* potassium pyrosulfate (Imm2, No. 44): DFT-r2SCAN formation energy -1.75 eV per atom [measured: K2S2O7 (monoclinic, C2/c): formation enthalpy = -1984.5 kJ/mol (298 K)]
* K₂Cu₃ScO₆ (R3̄m, No. 166): DFT-r2SCAN mass density 3.53 g/cm^3, energy above the lowest-energy combination of other phases 63 meV atom⁻¹, cohesive energy 4.46 eV per atom
* KCu₃O₂ (R3̄m, No. 166): DFT-r2SCAN mass density 4.40 g/cm^3, energy above the lowest-energy combination of other phases 108 meV atom⁻¹, cohesive energy 3.73 eV per atom
* FeIr₃ (Pmm2, No. 25): DFT-r2SCAN mass density 19.03 g/cm^3, energy above the lowest-energy combination of other phases 30 meV atom⁻¹, cohesive energy 6.59 eV per atom, total density of states (TDOS) at EF 0.65 per eV per atom [measured: FeIr3 (chengdeite, Pm-3m): density = 19.3 g/cm³ (X-ray density)]
* KLiTe (P6₃/mmc, No. 194): DFT-PBE mass density 3.02 g/cm^3, energy above the lowest-energy combination of other phases 41 meV atom⁻¹, cohesive energy 2.68 eV per atom
* germanium arsenide (C2, No. 5): r2SCAN+D4 mass density 5.28 g/cm^3, energy above the lowest-energy combination of other phases 117 meV atom⁻¹, total density of states (TDOS) at EF 0.27 per eV per atom [measured: GeAs (tetragonal high-pressure phase (distorted NaCl), quenched, I4mm): density = 6.1 g/cm³ (X-ray density)]
* Pd₂GaBr₇ (P1̄, No. 2): r2SCAN+rVV10 mass density 4.69 g/cm^3, energy above the lowest-energy combination of other phases 32 meV atom⁻¹, cohesive energy 2.80 eV per atom
* Cs₂PoO₃ (P321, No. 150): DFT-r2SCAN mass density 5.36 g/cm^3, energy above the lowest-energy combination of other phases -67 meV atom⁻¹, cohesive energy 3.43 eV per atom
* Sr₂ZnO₂Br₂ (I4/mmm, No. 139): DFT-HSE06 theoretical Eg 3.25 eV
* C49 titanium disilicide: DFT-r2SCAN mass density 4.07 g/cm^3, energy above the lowest-energy combination of other phases -16 meV atom⁻¹, cohesive energy 5.22 eV per atom, total density of states (TDOS) at EF 0.24 per eV per atom [measured: density = 3.9 g/cm³ (C49)]
* double perovskite Cs2AgGaBr6 (Fm-3m): DD-r2SCANH with spin-orbit coupling energy by which the lowest direct gap exceeds the band gap with the DD-r2SCANH functional 0.00 eV
* Y₁₁Sc₂Ni₆ (Cm, No. 8): DFT-r2SCAN mass density 5.04 g/cm^3, energy above the lowest-energy combination of other phases 76 meV atom⁻¹, cohesive energy 4.47 eV per atom, total density of states (TDOS) at EF 1.12 per eV per atom
* spinel Lu₂MnSe₄: DFT-PBE mass density 6.39 g/cm^3, energy above the lowest-energy combination of other phases 16 meV atom⁻¹, cohesive energy 4.65 eV per atom
* LiFeS2 (I-42d): r2SCAN linear response energy width of the spin-wave dispersion from a linear-response (LR) calculation 186 meV, Curie-Weiss temperature from linear response -1374 K, spin-wave speed c from linear-response exchange parameters 72.5 km s⁻¹
* K₃As₁₁ (R3, No. 146): DFT-HSE06 theoretical Eg 1.79 eV
* Tl₂MgSnTe₄ (I4̄2m, No. 121): DFT-HSE06 formation energy -0.50 eV per atom
* WMoI₂Br₄ (C2/m, No. 12): r2SCAN+U mean atomic volume 35.8 Å³ per atom
* Mg5Sb2Te2 (F-43m): DFT-r2SCAN theoretical Eg 0.27 eV
* Na6Sn2Se7 (C2/c), ion: Na, by: vacancy, directions: 1: a learned potential (on structures that it relaxed and DFT didn't) sodium vacancy migration energy Em (machine-learning interatomic potential) 0.27 eV
* YRuO3 (Pnma): DFT-r2SCAN mass density 6.91 g/cm^3, energy above the lowest-energy combination of other phases 76 meV atom⁻¹, cohesive energy 6.23 eV per atom
* BaLu₂S₄ (Amm2, No. 38): DFT-HSE06 theoretical Eg 2.68 eV
* Li₅MgSnSb (R3m, No. 160): r2SCAN+rVV10 magnetic moment per atom 0.00 Bohr magnetons per atom
* CaIF (P4/nmm, No. 129): rev-vdW-DF2 mass density 4.30 g/cm^3, energy above the lowest-energy combination of other phases -10 meV atom⁻¹
* C₂NS₂Br₃ (P2₁/m, No. 11): r2SCAN+D4 mass density 2.69 g/cm^3, energy above the lowest-energy combination of other phases 293 meV atom⁻¹
* Cu₂SnBr₆ (P1̄, No. 2): r2SCAN+rVV10 mean atomic volume 26.6 Å³ per atom
* bismuth pentafluoride (P4/nbm, No. 125): r2SCAN+D4 mass density 7.69 g/cm^3, energy above the lowest-energy combination of other phases 236 meV atom⁻¹, total density of states (TDOS) at EF 0.14 per eV per atom [measured: BiF5 (I4/m): density = 5400 kg/m³, or 5.4 g/cm³ (298 K)]
* RbInS₂ (I4̄m2, No. 119): HSE06 under pressure (with r2SCAN's cells and pressures) HSE06 band gap volume deformation potential -3.71 eV, HSE06 volume deformation potential of the minimum direct band gap -3.59 eV
* Gd₃Tm₃AuBi₂ (P6̄2m, No. 189): DFT-r2SCAN compression modulus 64 GPa
* BaSrGeO₄ (Pnma, No. 62): DFT-r2SCAN formation energy -2.74 eV per atom
* TcI₂Cl₂ (P2/c, No. 13): DFT-r2SCAN magnetic moment per atom 0.00 Bohr magnetons per atom
* WCoP (P6̄2m, No. 189): DFT-PBE mean atomic volume 12.3 Å³ per atom
* griceite (lithium fluoride): PBEsol, fully quasi-harmonic mean linear thermal expansion coefficient at room temperature (full QHA, PBEsol) 46.6 ppm/°C [measured: linear thermal expansion coefficient = 33.7 10⁻⁶/K (single crystal, 300 K)]